Simulation summary

DFT-PBE run on HgMnS2 in Cm finished: shortest bond length from S to its first coordination sphere = 2.384 angstrom, longest S–neighbour distance in the first coordination sphere = 2.577 angstrom
rev-vdW-DF2 run on Ge4SSe2Te in Pm finished: shortest bond length from S to its first coordination sphere = 2.434 angstrom, longest S–neighbour distance in the first coordination sphere = 2.524 angstrom
r²SCAN+D3(BJ) run on TaMo3S7Te in Cm finished: shortest bond length from S to its first coordination sphere = 2.394 angstrom, longest S–neighbour distance in the first coordination sphere = 2.455 angstrom